[r2SCAN meta-GGA] La₆Zn₅Al [Cmmm]: Fermi-level DOS projected onto La 5d orbitals (per eV per La atom) = 1.41, Fermi-level DOS projected onto La 4f orbitals (per eV per La atom) = 0.15, Fermi-level DOS projected onto Zn 3d orbitals (per eV per Zn atom) = 0.018, Fermi-level DOS projected onto Al 3p orbitals (per eV per Al atom) = 0.67
[r2SCAN meta-GGA] Sc₆In₂C [Fm3̄m]: Fermi-level DOS projected onto Sc 3d orbitals (per eV per Sc atom) = 0.81, Fermi-level DOS projected onto In 5s orbitals (per eV per In atom) = 0.004, Fermi-level DOS projected onto In 5p orbitals (per eV per In atom) = 0.17, Fermi-level DOS projected onto C 2p orbitals (per eV per C atom) = 0.055
[r2SCAN meta-GGA] ScTi₄Fe₅ [P4/mmm]: Fermi-level DOS projected onto Sc 3d orbitals (per eV per Sc atom) = 0.13, Fermi-level DOS projected onto Ti 3d orbitals (per eV per Ti atom) = 0.097, Fermi-level DOS projected onto Fe 3d orbitals (per eV per Fe atom) = 0.15
[r2SCAN meta-GGA] Ti₃GaC [P2/m]: Fermi-level DOS projected onto Ti 3d orbitals (per eV per Ti atom) = 0.85, Fermi-level DOS projected onto Ga 4s orbitals (per eV per Ga atom) = 0.007, Fermi-level DOS projected onto Ga 4p orbitals (per eV per Ga atom) = 0.086, Fermi-level DOS projected onto C 2p orbitals (per eV per C atom) = 0.039
[r2SCAN meta-GGA] MgIr3 [Cmmm]: Fermi-level DOS projected onto Ir 5d orbitals (per eV per Ir atom) = 0.88
[r2SCAN meta-GGA] CsMo₃S₃ [P6₃/m]: Fermi-level DOS projected onto Mo 4d orbitals (per eV per Mo atom) = 0.017, Fermi-level DOS projected onto S 3p orbitals (per eV per S atom) = 0.002
[r2SCAN meta-GGA] Au₅Al₂Bi [Immm]: Fermi-level DOS projected onto Au 5d orbitals (per eV per Au atom) = 0.092, Fermi-level DOS projected onto Al 3p orbitals (per eV per Al atom) = 0.36, Fermi-level DOS projected onto Bi 6s orbitals (per eV per Bi atom) = 0.030, Fermi-level DOS projected onto Bi 6p orbitals (per eV per Bi atom) = 0.76
[r2SCAN+rVV10] Y₅GaBi₂ [Pnma]: Fermi-level DOS projected onto Y 4d orbitals (per eV per Y atom) = 0.58, Fermi-level DOS projected onto Ga 4s orbitals (per eV per Ga atom) = 0.015, Fermi-level DOS projected onto Ga 4p orbitals (per eV per Ga atom) = 0.15, Fermi-level DOS projected onto Bi 6s orbitals (per eV per Bi atom) = 0.004, Fermi-level DOS projected onto Bi 6p orbitals (per eV per Bi atom) = 0.043
[r2SCAN meta-GGA] CaZn6Ga2 [P4/mmm]: Fermi-level DOS projected onto Ca 3d orbitals (per eV per Ca atom) = 0.26, Fermi-level DOS projected onto Zn 3d orbitals (per eV per Zn atom) = 0.008, Fermi-level DOS projected onto Ga 4s orbitals (per eV per Ga atom) = 0.061, Fermi-level DOS projected onto Ga 4p orbitals (per eV per Ga atom) = 0.35
[r2SCAN meta-GGA] HfIn2 [Cmcm]: Fermi-level DOS projected onto Hf 5d orbitals (per eV per Hf atom) = 1.03, Fermi-level DOS projected onto In 5s orbitals (per eV per In atom) = 0.055, Fermi-level DOS projected onto In 5p orbitals (per eV per In atom) = 0.27
[r2SCAN meta-GGA] Zr₂NbSn [P4/mmm]: Fermi-level DOS projected onto Zr 4d orbitals (per eV per Zr atom) = 0.68, Fermi-level DOS projected onto Nb 4d orbitals (per eV per Nb atom) = 1.13, Fermi-level DOS projected onto Sn 5s orbitals (per eV per Sn atom) = 0.010, Fermi-level DOS projected onto Sn 5p orbitals (per eV per Sn atom) = 0.13
[r2SCAN meta-GGA] Ru₄Ga₃B₂ [P4/mmm]: Fermi-level DOS projected onto Ru 4d orbitals (per eV per Ru atom) = 0.44, Fermi-level DOS projected onto Ga 4s orbitals (per eV per Ga atom) = 0.010, Fermi-level DOS projected onto Ga 4p orbitals (per eV per Ga atom) = 0.073, Fermi-level DOS projected onto B 2p orbitals (per eV per B atom) = 0.098
[r2SCAN meta-GGA] LaAg₂Au₂ [I4/mmm]: Fermi-level DOS projected onto La 5d orbitals (per eV per La atom) = 0.79, Fermi-level DOS projected onto La 4f orbitals (per eV per La atom) = 0.094, Fermi-level DOS projected onto Ag 4d orbitals (per eV per Ag atom) = 0.040, Fermi-level DOS projected onto Au 5d orbitals (per eV per Au atom) = 0.061
[r2SCAN meta-GGA] La₆NiAg [I4/mmm]: Fermi-level DOS projected onto La 5d orbitals (per eV per La atom) = 1.03, Fermi-level DOS projected onto La 4f orbitals (per eV per La atom) = 0.12, Fermi-level DOS projected onto Ni 3d orbitals (per eV per Ni atom) = 0.72, Fermi-level DOS projected onto Ag 4d orbitals (per eV per Ag atom) = 0.077
[r2SCAN meta-GGA] Ni2Pd [I4/mmm]: Fermi-level DOS projected onto Ni 3d orbitals (per eV per Ni atom) = 1.12, Fermi-level DOS projected onto Pd 4d orbitals (per eV per Pd atom) = 0.45
[r2SCAN meta-GGA] ScMo₄ [I4/m]: Fermi-level DOS projected onto Sc 3d orbitals (per eV per Sc atom) = 0.71, Fermi-level DOS projected onto Mo 4d orbitals (per eV per Mo atom) = 0.69
[r2SCAN meta-GGA] YSbS [P4/nmm]: Fermi-level DOS projected onto Y 4d orbitals (per eV per Y atom) = 0.036, Fermi-level DOS projected onto Sb 5s orbitals (per eV per Sb atom) = 0.037, Fermi-level DOS projected onto Sb 5p orbitals (per eV per Sb atom) = 0.13, Fermi-level DOS projected onto S 3p orbitals (per eV per S atom) = 0.008
[r2SCAN meta-GGA] InMo₆Se₈ Chevrel phase: Fermi-level DOS projected onto In 5s orbitals (per eV per In atom) = 0.21, Fermi-level DOS projected onto In 5p orbitals (per eV per In atom) = 0.17, Fermi-level DOS projected onto Mo 4d orbitals (per eV per Mo atom) = 0.92, Fermi-level DOS projected onto Se 4p orbitals (per eV per Se atom) = 0.39
[r2SCAN meta-GGA] Y₂Ni₂GaAl [Pm]: Fermi-level DOS projected onto Y 4d orbitals (per eV per Y atom) = 0.85, Fermi-level DOS projected onto Ni 3d orbitals (per eV per Ni atom) = 0.51, Fermi-level DOS projected onto Ga 4s orbitals (per eV per Ga atom) = 0.030, Fermi-level DOS projected onto Ga 4p orbitals (per eV per Ga atom) = 0.67, Fermi-level DOS projected onto Al 3p orbitals (per eV per Al atom) = 0.65
[r2SCAN meta-GGA] Ti₂TaZn [P4/mmm]: Fermi-level DOS projected onto Ti 3d orbitals (per eV per Ti atom) = 0.82, Fermi-level DOS projected onto Ta 5d orbitals (per eV per Ta atom) = 0.59, Fermi-level DOS projected onto Zn 3d orbitals (per eV per Zn atom) = 0.017
[r2SCAN meta-GGA] MoN (molybdenum mononitride) [P6₃/mmc]: Fermi-level DOS projected onto Mo 4d orbitals (per eV per Mo atom) = 0.58, Fermi-level DOS projected onto N 2p orbitals (per eV per N atom) = 0.085
[r2SCAN meta-GGA] Ta₁₄WRu [Cmmm]: Fermi-level DOS projected onto Ta 5d orbitals (per eV per Ta atom) = 0.83, Fermi-level DOS projected onto W 5d orbitals (per eV per W atom) = 0.58, Fermi-level DOS projected onto Ru 4d orbitals (per eV per Ru atom) = 0.36
[r2SCAN meta-GGA] Ni₇InP₂ [I4/mmm]: Fermi-level DOS projected onto Ni 3d orbitals (per eV per Ni atom) = 0.59, Fermi-level DOS projected onto In 5s orbitals (per eV per In atom) = 0.065, Fermi-level DOS projected onto In 5p orbitals (per eV per In atom) = 0.16, Fermi-level DOS projected onto P 3p orbitals (per eV per P atom) = 0.39
[r2SCAN meta-GGA] Zr₂NiSiP [P6₃/mmc]: Fermi-level DOS projected onto Zr 4d orbitals (per eV per Zr atom) = 0.76, Fermi-level DOS projected onto Ni 3d orbitals (per eV per Ni atom) = 0.50, Fermi-level DOS projected onto Si 3p orbitals (per eV per Si atom) = 0.20, Fermi-level DOS projected onto P 3p orbitals (per eV per P atom) = 0.11
[r2SCAN meta-GGA] BaAuSi [P6̄m2]: Fermi-level DOS projected onto Ba 5d orbitals (per eV per Ba atom) = 0.49, Fermi-level DOS projected onto Au 5d orbitals (per eV per Au atom) = 0.19, Fermi-level DOS projected onto Si 3p orbitals (per eV per Si atom) = 1.08
[r2SCAN meta-GGA] Ba₂CrN₃ [Cmce]: Fermi-level DOS projected onto Ba 5d orbitals (per eV per Ba atom) = 0.086, Fermi-level DOS projected onto Cr 3d orbitals (per eV per Cr atom) = 0.40, Fermi-level DOS projected onto N 2p orbitals (per eV per N atom) = 0.070
[r2SCAN meta-GGA] Rh₈SbTe₂ [Immm]: Fermi-level DOS projected onto Rh 4d orbitals (per eV per Rh atom) = 1.07, Fermi-level DOS projected onto Sb 5s orbitals (per eV per Sb atom) = 0.031, Fermi-level DOS projected onto Sb 5p orbitals (per eV per Sb atom) = 0.11, Fermi-level DOS projected onto Te 5s orbitals (per eV per Te atom) = 0.018, Fermi-level DOS projected onto Te 5p orbitals (per eV per Te atom) = 0.19
[r2SCAN meta-GGA] Ag2Au2Sn [P4/mbm]: Fermi-level DOS projected onto Ag 4d orbitals (per eV per Ag atom) = 0.047, Fermi-level DOS projected onto Au 5d orbitals (per eV per Au atom) = 0.065, Fermi-level DOS projected onto Sn 5s orbitals (per eV per Sn atom) = 0.079, Fermi-level DOS projected onto Sn 5p orbitals (per eV per Sn atom) = 0.56
[r2SCAN+rVV10] K₂TlCdBr₆ [P2₁/c]: Fermi-level DOS projected onto Tl 6s orbitals (per eV per Tl atom) = 1.33, Fermi-level DOS projected onto Tl 6p orbitals (per eV per Tl atom) = 0.014, Fermi-level DOS projected onto Cd 4d orbitals (per eV per Cd atom) = 0.024, Fermi-level DOS projected onto Br 4p orbitals (per eV per Br atom) = 0.37
[r2SCAN meta-GGA] MnGa₄Al [I4/mcm]: Fermi-level DOS projected onto Mn 3d orbitals (per eV per Mn atom) = 0.74, Fermi-level DOS projected onto Ga 4s orbitals (per eV per Ga atom) = 0.055, Fermi-level DOS projected onto Ga 4p orbitals (per eV per Ga atom) = 0.30, Fermi-level DOS projected onto Al 3p orbitals (per eV per Al atom) = 0.13
[r2SCAN meta-GGA] SrCa₂Sn₉ [P4/mmm]: Fermi-level DOS projected onto Sr 4d orbitals (per eV per Sr atom) = 0.21, Fermi-level DOS projected onto Ca 3d orbitals (per eV per Ca atom) = 0.19, Fermi-level DOS projected onto Sn 5s orbitals (per eV per Sn atom) = 0.030, Fermi-level DOS projected onto Sn 5p orbitals (per eV per Sn atom) = 0.24
[r2SCAN meta-GGA] NiPtZn₂ [Fm3̄m]: Fermi-level DOS projected onto Ni 3d orbitals (per eV per Ni atom) = 0.64, Fermi-level DOS projected onto Pt 5d orbitals (per eV per Pt atom) = 0.22, Fermi-level DOS projected onto Zn 3d orbitals (per eV per Zn atom) = 0.008